MgZrO3 (P4mm); MACE-MPA-0+D3(BJ) (machine-learned potential); formation energy: -2.94 eV per atom
Ge3Se4 (C2/m), (010)-plane biaxial strain: +1.6%, cell clamped out of plane; DFT-r2SCAN; theoretical band gap: 0.00 eV
Ti7W5 (Cmmm), -1.5% equibiaxial strain in (001); EAM (force field); energy relative to the unstrained cell: 5.558 meV/atom; mean in-plane stress, positive in tension: -3.537 GPa
rock-salt HgTe, under 1 GPa pressure; DFT-r2SCAN; density of states within about 0.2 eV of the Fermi level: 0.570 states/eV per atom; mean Fermi velocity: 7.953 10⁵ m/s
Al2B2PAs3 (Cm); PET-OMat-S (machine-learned potential); volume: 17.9 Å³ per atom
NbWAl6 (Cmmm); DFT-PBEsol (remark: without LO-TO splitting); highest zone-center phonon frequency: 406 cm⁻¹
VFe2Ni3 (P4/mmm); v2-sregTM; density of states within about 0.2 eV of the Fermi level: 0.688 states/eV per atom; spin polarisation near the Fermi level: -9.26 %; largest spin moment on one atom: 2.602 μB
K2TaSBr5 (I4mm); EV93 (remark: doubtful); hole mass (harmonic mean over directions): 1.448 m_e